First-principles data

Formula  System  Method  Remark  Result
bare alpha-Al2O3 (0001)  surface O atom (bonded to H and 3 Al; 0.1 Å below the adsorbate-free surface's top heavy atom) beside reacted H2Se (split into HSe (on Al) and H (on O)), coverage 0.73 per nm²  r2SCAN ΔSCF on r2SCAN+rVV10 geometries  its lab check passed, but had no case like this; other products may be lower  O 1s core ionization energy (relative to the vacuum level of the surface with no adsorbate, calibrated using one experimental peak) 537.80 eV; O 1s relative binding energy (substrate line set to zero) 2.46 eV; ΔBE_initial(O 1s) vs. substrate peak 1.81 eV; final-state term of ΔE_B(O 1s) relative to the substrate peak 0.65 eV
hydroxylated monoclinic HfO2(-111) surface (2.3 terminal OH/nm², 2.3 bridging OH/nm²)  surface O atom (bonded to 3 Hf, and to Mo of the adsorbate; 1.5 Å below the adsorbate-free surface's top heavy atom) beside the adsorbed product of the step O-H* + MoO2Cl2 → O-MoO2Cl* + HCl, coverage 0.76 per nm²  HSE06 ΔSCF on r2SCAN+rVV10 geometries  its lab check passed, but had no case like this; the product may have lower forms  O 1s core ionization energy (relative to the vacuum level of the surface with no adsorbate, calibrated using one experimental peak) 535.24 eV; O 1s relative binding energy (substrate line set to zero) 0.04 eV
α-cristobalite SiO2(101) slab with single (Q3) silanols at a coverage of 4.9 nm⁻²  surface O atom (bonded to H, and to Al of the adsorbate; accepting an H bond from O; 1.1 Å above the adsorbate-free surface's top heavy atom) beside reacted AlCl (turned into AlClHO (with OH from the slab, on O and Si)), coverage 0.61 per nm²  r2SCAN ΔSCF on r2SCAN+rVV10 geometries  its lab check passed, but had no case like this; other products may be lower  O 1s core ionization energy (relative to the vacuum level of the surface with no adsorbate, calibrated using one experimental peak) 537.92 eV; O 1s relative binding energy (substrate line set to zero) -0.06 eV; ΔBE_initial(O 1s) vs. substrate peak -0.46 eV; final-state term of ΔE_B(O 1s) relative to the substrate peak 0.40 eV